Computed values

B3LYP-D4/C-PCM run on 2nd TS for Si-O cleavage with OH⁻(aq) as the etching species and the Si(OSiH3)F2-OSiH3 cluster standing in for SiO2, 2 further explicit waters, etchant at 1 mol/L, associative path; at this point: Si-O breaks finished: distance between the central Si and the leaving O = 2.547 angstrom, magnitude of the imaginary wavenumber = 82 cm⁻¹
r2SCAN + transition-state theory run on F-doped amorphous In-Zn-O (one F_O, In:Zn = 5:1), mean over sites (remark: a learned potential made the glass; not checked against measurements; a lower hop is often missed; one hop doesn't show how mobile it is) finished: log₁₀ of the minimum-barrier F site-to-site hop rate (per s), charge +1, at 100 °C = -8.3, log₁₀ of the minimum-barrier F site-to-site hop rate (per s), charge +1, at 250 °C = -2.3, log₁₀ of the minimum-barrier F site-to-site hop rate (per s), charge +1, at 400 °C = 1.0